Calculated properties

| formula | method | remark | result |
|---|---|---|---|
| ZnSe2(100)/NiF2(110) interface | r²SCAN+rVV10 with HSE06 band edges | - | valence band offset (ZnSe2 relative to NiF2) 2.83 eV; conduction band offset (ZnSe2 relative to NiF2) -1.51 eV |
| Y2BiO2(001) on NaCl(100) | r²SCAN+rVV10 with HSE06 band edges | this method failed a lab check: a barrier's change between two metals on one substrate | electron Schottky barrier 0.687 eV; hole Schottky barrier 6.00 eV |
| Pnnm RuSb2(110) on Pnma LaGaO3(100) | r²SCAN+rVV10 with HSE06 band edges | - | valence band offset (RuSb2 relative to LaGaO3) 2.91 eV; conduction band offset (RuSb2 relative to LaGaO3) -2.07 eV |
| Pnma PdSi(111) on P21/m V2O5(001) | r²SCAN+rVV10 | this method failed a lab check: work of separation | work of separation per unit area 1.71 J/m^2 |